Within DFT-PBEsol, a 4-atom Cu cluster on bare RuO2(110) (lowest flat-lying form) (remark: the slab's magnetism may be an artefact) is found to have a shortest Cu-Cu distance in the cluster of 2.37 Å, a nearest-neighbor distance to a surface O atom of 1.90 Å, a cluster net charge from Bader analysis of 1.35 e, a net spin magnetization of the cluster by Hirshfeld partitioning of 0.0 μ_B and an adhesion energy relative to the free cluster frozen in its supported geometry (positive = bound) of 7.31 eV.
Within PBEsol + Boltzmann transport with a constant mean free path, NaTl (space group P63/mmc) (r2SCAN-optimized geometry) (remark: not checked against measurements) is found to have an orbital contribution to the transverse MR ratio (3-axis avg., B·λ = 100 T·nm) of 2.8 %, an orbital contribution to the transverse MR ratio (3-axis avg., B·λ = 1000 T·nm) of 81 %, an orbital Δρ_∥/ρ_0 averaged over three axes at Bℓ = 100 T·nm of 0.75 % and an orbital Δρ_∥/ρ_0 averaged over three axes at Bℓ = 1000 T·nm of 9.9 %.
Within rev-vdW-DF2, the MoSi2(112) surface reaction SiH2I2* → SiH2I* + I* (tetragonal structure, Si-terminated slab, 16.9 at./nm² of preadsorbed Si) (lateral cell area: 1.24 nm²) (remark: the layer has a lower arrangement that the search missed; the surface itself rearranges; counts from the reactant's rearranged layer) is found to have a TS Si···I distance (bond cleavage) of 2.56 Å, a transition-state imaginary-mode wavenumber with immobile slab atoms, sign dropped of 70 cm⁻¹, a Q_ads^TS (Bader, net) of -0.15 e and a ZPE correction to E_a,fwd of -0.02 eV.
Within DFT-PBEsol, the band of the Mo-F stretch of F bonded to Mo (one mode per cell) at the reacting site after the step MoF6 → MoF5* + F* on bare Ru(0001) (1.0 nm² cell) (remark: not checked against measurements; the product may have lower forms) is found to have an IR intensity per cell with the field normal to the surface of 52 km/mol.
gaseous MoF5(NHMe) (name: pentafluoro(methylamido)molybdenum) was studied in ωB97M-V without VV10//ωB97X-D3(BJ), where its μ_tot equals 5.19 D.
an isolated slab with 8 metal-atom layers built from bulk ferroelectric Pca21 ZrO2 in the (101) orientation (polar c axis, 1 O replaced by N on the positive surface and as many H⁺ adsorbed on the negative surface per 37 Å² cell) was studied in r2SCAN+rVV10 (remark: not checked against measurements), where its mean cation–O bond length for 2-coordinate O on the positively polarized surface equals 2.00 Å, its mean Bader partial charge on oxygen atoms bridging 2 cations at the face toward which the polarization points equals -1.25 e, its mean cation–O bond length for 3-coordinate O on the positively polarized surface equals 2.14 Å and its mean Bader partial charge on oxygen atoms bridging 3 cations at the face toward which the polarization points equals -1.32 e.
initially bare RuAl(110), after adsorbing 1.0 F per nm² (1.00 nm² cell) was studied in r2SCAN+rVV10 (remark: r2SCAN+rVV10's magnetism here may be an artefact), where its mean Bader charge (added F bonded to 1 Al and 2 Ru) equals -0.86 e, its mean F-Ru bond length (added F bonded to 1 Al and 2 Ru) equals 2.425 Å and its mean F-Al bond length (added F bonded to 1 Al and 2 Ru) equals 1.766 Å.
dissociative electron ionisation of isolated SiCl2(NCO) (products: SiCl2, NCO⁺, 2 e⁻) was studied in B2GP-PLYP-D3(BJ)//ωB97X-D3(BJ) (remark: not checked against measurements), where its 0 K thermochemical threshold energy equals 15.02 eV.